Calculated properties

GaCrTeO$_6$ (P4$_2$nm) was studied in r2SCAN+U and HSE06, where its electronic permittivity equals 4.24, its ionic permittivity equals 6.68, its refractive index equals 2.06, its birefringence equals 0.131, its reflectance below the gap equals 0.120 and its electronic polarisability equals 11.6 Å³ per formula unit.